DFT results

Formula & Symmetry & Case & experiment & Functional & Remark & Result \\
\hline
NbPt & Pnma & on the lattice of NbCo & - & r2SCAN & - & bulk modulus K 486 GPa \\
Mo4Mn5CrNi2 & C2/m, monoclinic & - & - & SevenNet-l3i5 (machine-learned potential) & without LO-TO splitting & highest optical phonon frequency at Γ 335 cm⁻¹ \\
AlBi2Se4 & R-3m & - & - & rVV10 & without LO-TO splitting & highest optical phonon frequency at Γ 288 cm⁻¹ \\
U3Si & I4/mmm, tetragonal & initial structure: Fmmm & U3Si (I4/mcm): density = 15.6 g/cm³ & PBEsol & - & lattice parameter a 5.924 angstrom; c-axis lattice parameter 8.379 angstrom; ρ 16.76 g/cm³; nearest-neighbor distance averaged over all atoms 2.837 angstrom; shortest interatomic distance involving U 2.762 angstrom \\
Zr3As & I-4, tetragonal & - & - & PET-OMat-S (machine-learned potential) & - & Hill shear modulus 60.45 GPa; isotropic Young's modulus in the Voigt–Reuss–Hill (VRH) scheme 154.2 GPa; elastic constant C11 197.8 GPa; elastic constant C12 78.99 GPa; elastic constant C13 68.55 GPa; elastic constant C33 202.1 GPa \\
TaV2MoO6 & R3, rhombohedral & (0001) biaxial strain, ε = +1.6% & - & PET-OMat-S (machine-learned potential) & doubtful: it relaxed to a cell whose proportions differ from the given one's by over 8% & average volume per atom 12.2 Å³ per atom \\
Ti2Cu3 & I4/mmm, tetragonal & under biaxial strain of +1% in the (001) plane, other dimensions fixed & - & PBEsol & - & magnetic moment per atom 0.14 Bohr magnetons per atom \\
TiNiCu2 & P4/nmm, tetragonal & - & - & r2SCAN & - & average volume per atom 12.4 Å³ per atom \\
Mg2CdZnO4 & Cmmm, orthorhombic & - & - & SevenNet-0 (machine-learned potential) & - & average volume per atom 10.9 Å³ per atom \\
La2Zn5Al3 & P-4m2, tetragonal & - & - & MACE-MPA-0 (machine-learned potential) & - & average volume per atom 20.4 Å³ per atom \\
Co6Zn2CdSi3 & Cmmm, orthorhombic & - & - & HISS & doubtful: a missing or small moment may come from starting with too little spin, or none & density of states N(E) averaged over approximately E_F ± 0.4 eV 0.308 states/eV per atom \\
NaCaTlSi & F-43m, cubic & - & - & rev-vdW-DF2 & doubtful: the gap is so narrow that the bands may be crossed or inverted & calculated direct gap E_g,dir 0.219 eV \\
LuRu2BP & Cmcm, orthorhombic & - & - & PBEsol & - & bulk modulus K 204 GPa \\
Ta2CrRu & P4/mmm, tetragonal & - & - & optB86b-vdW & - & average volume per atom 15.1 Å³ per atom \\
NaCu2VS4 & P-42m, tetragonal & at the lattice parameters of NaCu2VSe4 & - & LDA & - & calculated direct gap E_g,dir 1.037 eV \\
TiMn2Se6 & P-3m1, trigonal & under an applied pressure of 4 GPa & - & rMS-RPBEl & - & density of states N(E) averaged over approximately E_F ± 0.2 eV 0.353 states/eV per atom; spin polarization ratio near the Fermi energy 24.92 %; largest atomic spin magnetic moment 3.144 Bohr magnetons \\
PtCu3 & Pm-3m, cubic & (110) biaxial strain, ε = +2% & - & WC & - & density of states N(E) averaged over approximately E_F ± 0.2 eV 0.472 states/eV per atom \\
La2PdZnO6 & R-3 & - & - & PBEsol+SOC & - & electron effective mass 1.86 m0 \\
AlB2-type NbB2 & P6/mmm & - & - & LDA & - & density of states N(E) averaged over approximately E_F ± 0.2 eV 0.340 states/eV per atom; average Fermi velocity 8.231 10⁵ m/s \\
RbKNaCuF6 & F-43m & - & - & SOGGA & - & E_f -2.28 eV atom⁻¹ \\
Zr2NiGa & P4/mmm, tetragonal & - & - & MACE-MPA-0 (machine-learned potential) & - & bulk modulus K 109 GPa \\
BS & P-3m1, trigonal & - & - & r2SCAN+D3(BJ) & - & median optical excitation energy 7.458 eV \\
Mn2B & I4/mcm, tetragonal & +3% [100] uniaxial strain & - & AM05 & - & density of states N(E) averaged over approximately E_F ± 0.2 eV 0.788 states/eV per atom \\
AuCoS2 & P2/c, monoclinic & - & - & HSE06 & - & E_f -0.40 eV atom⁻¹ \\